Calculated properties

1T-NiTe₂, (101̄0)-oriented surface, t_film = 6.6 Å by LDA (remark: doubtful: it includes the strain energy of another functional's geometry) => E_surf 0.72 J/m2